Simulation summary

Crystal	Symmetry	Theory	Result
W$_{5}$Mo$_{2}$	Fmmm	EAM (force field)	bulk modulus 300 GPa
GaVC2	P63mc	PBEsol	hole mass (harmonic mean over directions) 0.489 m_e